DFT results

A Zn atom (bonded to 5 O; 2.29 Å from the defect) at interstitial H (charge +1; as a hydroxyl; nearest metals Zn at 2.3 Å, Ga at 2.5 Å, Zn at 2.6 Å, Ga at 2.7 Å and Zn at 3.4 Å) in amorphous InGaZnO$_{4}$ was studied in r2SCAN (remark: such values missed their lab check; a learned potential made the glass), where its ⁶⁷Zn NMR quadrupolar coupling parameter C_Q equals 13.9 MHz and its η (EFG) equals 0.62.